Computed values

When Sc in place of one Zr atom 1.1 Å below the Si-terminated ZrSi2(021) surface (axes c < a < b) is calculated with rev-vdW-DF2, the height of Sc above the clean surface's top atoms is -0.97 Å, the displacement of Sc from the lattice site is 0.12 Å, the distance from Sc to the nearest Si is 2.73 Å, the Bader charge of Sc is 1.39 e and the largest displacement of a host atom is 0.05 Å.

When Zn/Nb-substituted CaTiO₃ in the perovskite structure (1 Ti-site Zn and 2 Ti-site Nb per 8 f.u.) (lowest arrangement found, stress-free, space group P1, pseudocubic axes a ≤ b ≤ c) is calculated with r2SCAN+rVV10 (remark: not checked against measurements; includes local shifts around the defects), the mean polar displacement of Ti along a is 0.024 Å, the mean polar displacement of Ti along b is 0.008 Å and the mean polar displacement of Ti along c is 0.045 Å.

When W diffusion along the symmetrical [11̄0] tilt boundary (Σ = 3, (112) boundary plane) in face-centred cubic Rh is calculated with RPBE (remark: the same calculation in r2SCAN missed its lab check), the migration barrier of the pair of substitutional W and a vacancy on Rh sites (along [1-10]) is 1.34 eV, the migration barrier of the pair of substitutional W and a vacancy on Rh sites (along [11-1]) is 1.33 eV, the migration barrier of the W interstitial or interstitialcy (along [1-10]) is 0.74 eV and the migration barrier of the W interstitial or interstitialcy (along [11-1]) is 0.74 eV.

We ran r2SCAN+rVV10 on an O atom (bonded to H and O) of intact adsorbed H2O2 on fluorinated (1̄11) surface of monoclinic HfO₂ with 18.3 F atoms per nm² (coverage 0.76 per nm²) (remark: the surface is metastable, as it has a lower form; a bond of the surface opens) and found that its bond length O-H is 0.97 Å, its bond length O-O is 1.45 Å and its height above the adsorbate-free surface's top heavy atom is 0.6 Å.

We ran rev-vdW-DF2 on the reaction of adsorbed N₂H₄ with adsorbed Cl to give adsorbed NH₂NH and adsorbed HCl on Ru(0001) pre-covered with 5.9 Cl atoms per nm² (1.02 nm² cell) and found that its N-H distance in the transition state (breaking bond) is 1.51 Å, its H-Cl distance in the transition state (forming bond) is 1.43 Å, its magnitude of the transition state's imaginary frequency (rigid slab) is 304 cm-1, its net Bader charge on the adsorbate in the transition state is -0.34 e and its zero-point correction to the forward barrier is -0.18 eV.

When a Ni_{Ta} center in cubic tantalum(IV) carbide is calculated with RPBE (remark: not checked against measurements), the lowest principal value of the elastic dipole (positive if it expands the crystal) is -1.6 eV, the middle principal value of the elastic dipole (positive if it expands the crystal) is -1.6 eV and the highest principal value of the elastic dipole (positive if it expands the crystal) is 2.3 eV.

We ran DD-PBE0 on HSE06 geometries on a nearest-neighbor V_{O}–Ti_{Zr} pair in baddeleyite (zirconium(IV) oxide) (charge +1, spin 1/2, on the O site with 3 Zr at a mean 2.09 Å, about C1 symmetry, nucleus: Zr with 7 O at 2.07 to 2.31 Å, 3.34 Å from the atom with the most spin) (remark: hardly checked against measurements for such a metal; the isotropic part is numerically unsure by about 3 MHz; the isotropic part lacks core polarization) and found that its isotropic ⁹¹Zr hyperfine coupling a is -6.24 MHz.

We ran r2SCAN + transition-state theory on V_O defect in amorphous In-Ga oxide, In/Ga = 1/5 (180-atom sample no. 6) (remark: a learned potential made the glass; not checked against measurements; corrected for the glass's own relaxation) and found that its log10 of the defect's diffusivity in cm²/s (charge +2, at 200 °C) is -21.3, its log10 of the defect's diffusivity in cm²/s (charge +2, at 300 °C) is -17.7 and its log10 of the defect's diffusivity in cm²/s (charge +2, at 400 °C) is -15.2.

We ran HSE06 on r2SCAN geometries on interstitial He at the 90° Shockley partial in Ge (Fd-3m) (Burgers vector 1/6⟨112⟩, line along ⟨110⟩, glide plane (111), core structure: glide set, with the double-period reconstruction, one defect per 16.1 Å of line) (remark: the same calculation in r2SCAN missed its lab check in Si; an electronic state is unsure) and found that its binding energy to the dislocation (positive if they attract, charge 0) is 0.44 eV.

When the elementary step Si₂H₆(ad) → SiH₃SiH₂(ad) + H(ad) on acac-modified Mo(110) (ligand density 2.3 nm⁻²) (1.75 nm² cell, acac: acetylacetonate) is calculated with r2SCAN+rVV10//rev-vdW-DF2 (remark: the same calculation in rev-vdW-DF2 missed its lab check on clean surfaces' barriers; an adsorbed state may be short-lived; the layer has a lower arrangement that the search missed; further bonds break past the saddle; the top lies below the separated reactants or products), the reverse activation barrier from the separately adsorbed products is 1.45 eV.

When a nearest-neighbor In_{Ga}–B_{Ga} pair in wurtzite gallium mononitride (charge +1, spin 1/2, about C1 symmetry, nucleus: Ga with 4 N at 1.91 to 1.93 Å, 1.93 Å from the atom with the most spin) is calculated with r2SCAN on HSE06 geometries (remark: the isotropic part lacks core polarization; in a test radical the isotropic part was over 25% off the all-electron value), the isotropic ⁶⁹Ga hyperfine coupling a is -99.5 MHz and the axial ⁶⁹Ga hyperfine coupling b (A∥ = a + 2b) is -0.56 MHz.

We ran PBE0-D3(BJ)//ωB97X-D3(BJ) on the gas-phase dissociative ionization e⁻ + Ge(SMe)4 → Ge(SMe)3 + SMe⁺ (rearranged) + 2 e⁻ (remark: not checked against measurements) and found that its thermochemical threshold energy at 0 K is 11.04 eV.

When a C atom (in C2F3O2; bonded to 2 O and C) of the adsorbed product of the step OH* + CF3COOH → O2CCF3* + H2O on hydroxylated SnO₂(110) surface of rutile carrying 4.7 terminal plus 4.7 bridging OH per nm² (coverage 0.78 per nm²) is calculated with HSE06 ΔSCF on r2SCAN+rVV10 geometries (remark: not checked against measurements; the product may have lower forms; less sure, as electrons probably drifted into a level that the hole pulls down), the core-level C 1s binding-energy shift (relative to C bonded to 2 O and C in gaseous CF3COOH) is -2.03 eV.

When the band of the bend of CH bonded to two C and Ru (the 6th highest in wavenumber of 8 such; one mode per cell) at the reacting site after the step Ru(chd)(CO)3 → Ru(chd)(CO)2* + CO (chd = 1,3-cyclohexadiene) on (101) surface of α-cristobalite SiO₂ with 4.9 Q³ silanols/nm² (1.6 nm² cell) is calculated with DFT-PBEsol (remark: such values missed their lab check in r2SCAN+rVV10; the product may have lower forms), the harmonic wavenumber is 938 cm-1.

We ran PBEsol ΔSCF on r2SCAN geometries on a nearest-neighbor Zn_{Ga}–Te_{As} pair in CuAu-I ordered In₀.₅Ga₀.₅As (In and Ga in alternate (001) planes (the real alloy is mostly random), charge 0, atom: In with 3 As at 2.60 to 2.61 Å and 1 Te at 2.83 Å, 2.8 Å from the defect) (remark: such values missed their lab check, which had only other elements; one k-point can split like atoms by about 0.3 eV) and found that its core-level In 3d binding-energy shift (relative to the perfect crystal) is 0.18 eV.

When Si-site vanadium next to Si-site As in 4H-carborundum (#186) (4H polytype, charge +1, spin 1/2, on the hexagonal site of Si and the quasi-cubic site of Si, about Cs symmetry, nucleus: Si with 4 C at 1.87 to 1.89 Å, 3.11 Å from the atom with the most spin, mean of 2 alike) is calculated with PBEsol on HSE06 geometries (remark: the isotropic part lacks core polarization), the isotropic ²⁹Si hyperfine coupling a is -12.7 MHz and the axial ²⁹Si hyperfine coupling b (A∥ = a + 2b) is -0.82 MHz.

We ran PBE0-D3(BJ)/SMD//B3LYP-D4 with no outer waters on the aqueous conversion of [Fe(C9H6NO)(H2O)4]²⁺ (octahedral, sextet, ligand bound by 1 phenolic O and 1 ring N) to [Fe(C9H7NO)(OH)(H2O)4]²⁺ (octahedral, sextet, ligand bound by 1 phenolic O, protonated at ring N) (balanced by liquid water; ligand, in any protonation state: 8-hydroxyquinolinate) (remark: not checked against measurements; a ligand is largely a radical, so the oxidation state is only formal) and found that its standard Gibbs energy change at 25 °C is 15.9 kJ/mol.

We ran HSE06 ΔSCF on r2SCAN+rVV10 geometries on a surface O atom (bonded to H and 3 La, and to Zr of the adsorbate; donating an H bond to O; 0.1 Å below the adsorbate-free surface's top heavy atom) beside the adsorbed product of the step O-Zr(NMe2)3* + H2O → O-Zr(NMe2)2(OH)* + HNMe2 (earlier: Zr(NMe2)4 binds at O-H and loses NMe2 as HNMe2) on hydroxylated hexagonal La₂O₃(0001) surface at a coverage of 10.0 OH nm⁻² (coverage 0.83 per nm²) (remark: its lab check passed, but had no case like this; one of several forms of this termination; the surface is metastable, as it has a lower form; the product may have lower forms; a little less sure, as it converged slowly) and found that its core-level O 1s binding energy (from the vacuum level of the adsorbate-free surface, calibrated to one measured line) is 534.11 eV.

We ran rev-vdW-DF2 on r2SCAN+rVV10 geometries on one triplet O2 molecule in Hf₂Si₂O₅N₂ (amorphous) (at one cell's bottleneck, centred 1.23 Å from the nearest atom of the undisturbed glass, closest contact O to Hf 2.16 Å) (remark: not checked against measurements; a learned potential made the glass; bonds of the glass change; the search can miss sites where the gas takes an electron or reacts; for the intact gas, which may also react with the glass; what the saddle joins is unconfirmed; the gas is partly an ion, which semilocal DFT favours; some of the gas's spin passes to the glass; the top is approximate, as no saddle converged) and found that its barrier to permeation (highest point of the easiest path through the glass, relative to the free gas) is 2.16 eV and its barrier to diffusion (highest point of the easiest path through the glass, relative to the lowest site) is 2.64 eV.

When a Ga atom (with a share of the trapped electrons; neighbours O at 1.87, 1.89 and 1.96 Å; nearest metal Ga at 2.49 Å; 1.41 Å from the defect) at an O vacancy (charge 0; the missing O was bonded to 2 Ga; nearest metals Ga at 1.4 Å, Ga at 1.6 Å, Ga at 2.7 Å, Ga at 3.6 Å and Ga at 3.6 Å) in a-Ga₂O₃ is calculated with HSE06 on r2SCAN geometries (remark: such values missed their lab check; a learned potential made the glass), the quadrupole coupling C_Q of ⁷¹Ga is 24.9 MHz and the field-gradient asymmetry η is 0.61.

We ran harmonic transition-state theory on RPBE//rev-vdW-DF2 on the reaction Ir(EtCp)(cod)* → Ir(cyclo[CCH2CH2CHCHCH2CH2CH])(EtCp)* + H* on Ir(211) precovered with 7.7 NH per nm² (1.82 nm² cell, cod: 1,5-cyclooctadiene) (remark: an adsorbed state may be short-lived; may be too fast, as any rise to the separated fragments isn't counted; the reactant is unbound in this method, so this means little) and found that its log10 of the forward rate constant in s⁻¹ (200 °C) is -0.9, its log10 of the forward rate constant in s⁻¹ (300 °C) is 1.5 and its log10 of the forward rate constant in s⁻¹ (400 °C) is 3.2.

We ran ωB97M-V/SMD//B3LYP-D4 on H₂O₂/F⁻ oxidation of the Si-Si bond in the silicon cluster model SiHF₂-SiH₃, in water (3 further explicit waters, etchant at 1 mol/L, its parts already together, multistep oxidation) (remark: this method missed its lab check) and found that its Gibbs energy barrier at 25 °C (largest rise from the reactants or any minimum reached first, even off the path) is 63.5 kJ/mol and its log10 of the Eyring rate per bond in s⁻¹ (25 °C, 1 mol/L of preassociated etchant) is 1.7.

When Cu(P(CH3)3)(acac) adsorbed on Al/Cu-terminated η2-CuAl(001) (axes b < c < a) (acac: acetylacetonate) is calculated with detailed balance with unit sticking on r2SCAN+rVV10//rev-vdW-DF2 (remark: the same calculation in rev-vdW-DF2 missed its lab check on binding energies), the log10 of the desorption rate constant in s⁻¹ (200 °C) is -19.1, the log10 of the desorption rate constant in s⁻¹ (300 °C) is -12.6 and the log10 of the desorption rate constant in s⁻¹ (400 °C) is -8.0.

When the reaction Si-H* + Si3H8 → Si-SiH2(SiH3)* + SiH4 (ligand exchange on a hydrogen-ended surface) on Si(100)-(2×1), with one H on each dimer atom (1.18 nm² cell) is calculated with transition-state theory on RPBE//r2SCAN+rVV10 (remark: not checked against measurements), the log10 of the rate of crossing the barrier in s⁻¹ (from the gas at 1 Torr, per free site, 100 °C) is -37.2, the log10 of the rate of crossing the barrier in s⁻¹ (from the gas at 1 Torr, per free site, 200 °C) is -29.3, the log10 of the rate of crossing the barrier in s⁻¹ (from the gas at 1 Torr, per free site, 300 °C) is -24.2 and the log10 of the rate of crossing the barrier in s⁻¹ (from the gas at 1 Torr, per free site, 400 °C) is -20.5.